{"formula": "surface reaction CF3C(O)2CHC(CF3)O_ads → CF3C(O)2CC(CF3)O_ads + H_ads on single-crystal Ir(100)", "xc": "r²SCAN+rVV10//rev-vdW-DF2", "remark": "the same calculation in rev-vdW-DF2 missed its lab check", "activation barrier from the adsorbed reactant [eV]": 0.58}
{"formula": "the reaction Mo(acac)3* → Mo(CH3C(O)CC(CH3)O)(acac)2* + H* on Mo(110) precovered with 4.6 CH3 per nm²", "case": "1.75 nm² cell, acac: acetylacetonate", "xc": "optB88-vdW//rev-vdW-DF2", "remark": "the same calculation in rev-vdW-DF2 missed its lab check on clean surfaces' barriers", "activation barrier from the adsorbed reactant [eV]": 0.63, "energy of the transition state less that on the clean surface, both relative to the gas [eV]": 3.02}